SevenNet-0 (machine-learned potential) predicts that N substituting for C (site 4 of 6) in Sn3Si5C6Ge2 (P1) (1 in 12) has a substitution energy of -1.66 eV.
r2SCAN predicts that a neutral Nb-on-Mo antisite in Nb2WMo (F-43m) (32-atom cell, from the pure elements) has a formation energy of 0.16 eV.
MACE-MPA-0 (machine-learned potential) predicts that the neutral point defect Sbᵢ in tetragonal MgLa₂Ni₃Sb₄ (P4̄m2) (30-atom supercell, referenced to the pure elements) has a formation energy of 2.09 eV.
r2SCAN+SOC gives the (101̄0) surface of hexagonal LuIrSn (P6̄2m) (slab thickness = 6.4 Å) a work function of 3.73 eV.
LDA predicts that the neutral point defect V_Al (site 2 of 3) in tetragonal IrRh₄Al₅ (P4/mmm) (40 atoms per supercell) has a density of states within about 0.4 eV of the Fermi level of 0.213 states/eV per atom.
PBE0 gives triclinic ZrS₂I₂ (P1̄) a theoretical band gap of 2.86 eV.
r2SCAN gives cubic Mn₄Ru₄Rh₄Si₃Ge (P4̄3m) a theoretical band gap of 0.00 eV.
BEEF-vdW predicts that tetragonal Ti₂WCu (P4/mmm) has a density of states within about 0.4 eV of the Fermi level of 1.012 states/eV per atom.
LDA predicts that cubic Ba₃CaO₄ (Pm3̄m) has an electron effective mass of 0.48 m_e.
PBEsol gives tetragonal Ir₅CuAl₄ (P4/mmm) (remark: without LO-TO splitting) a highest zone-center phonon of 451 cm-1.
BEEF-vdW predicts that the (11-20) surface of CdHgSSe (P3m1) (10.6 Å film) has an ionization potential of 5.84 eV.
r2SCAN predicts that rhombohedral SrIrZn₂ (R3̄m) has a volume of 21.6 Å³/atom.
HSE06 predicts that the (110) surface of cubic MgTiAuAg (F4̄3m) (slab thickness = 6.8 Å) has a work function of 4.03 eV.
r2SCAN+rVV10 gives the (110) surface of L21 Ni₂CuSb (slab thickness = 8.3 Å) a work function of 4.72 eV.
LDA gives the (101̄1) surface of hexagonal MgNi₆Ge₆ (P6/mmm) (slab thickness = 11.4 Å) a density of states within about 0.2 eV of the Fermi level of 0.506 states/eV per atom.
HSE06 gives the neutral point defect Te_Si in rhombohedral Y₈Si₃PTe₄ (R3̄m) (32 atoms per supercell) a density of states within about 0.4 eV of the Fermi level of 0.242 states/eV per atom.
r2SCAN+SOC gives In substituting for Zn in Zr2Cu2Zn (P4/mbm) (1 in 6) a density of states within about 0.4 eV of the Fermi level of 0.789 states/eV per atom.
PET-OMAD-S (machine-learned potential) gives the (110) surface of orthorhombic InGa₂As₃ (C222₁) (slab thickness = 11.0 Å) a surface energy of 0.79 J/m2.
PBEsol gives the (110) surface of ScTiNi2 (P4/mmm) (8.5 Å film) a density of states within about 0.2 eV of the Fermi level of 0.890 states/eV per atom.
PBEsol gives Ti2In (I4/mmm) a volume of 17.9 Å³/atom.
r2SCAN+SOC predicts that the (010) surface of orthorhombic Y₇Pt₂Se₂ (Imm2) (slab thickness = 15.1 Å) has a theoretical band gap of 0.00 eV.
MACE-MPA-0 (machine-learned potential) gives monoclinic KIrTeSe (C2/m) a formation energy of -0.54 eV/atom.
PBEsol predicts that orthorhombic Ti₃VIn₂ (Amm2) has a bulk modulus of 116 GPa.
OFR2 predicts that the point defect Pb_Ga (next to 3 Pd, 2 Pt and 6 Ti) in hexagonal Ti₂PtPdGa₂ (P6̄m2) (sublattice concentration 1/12) (remark: doubtful: it includes the strain energy of another functional's geometry) has a substitution energy of 1.55 eV.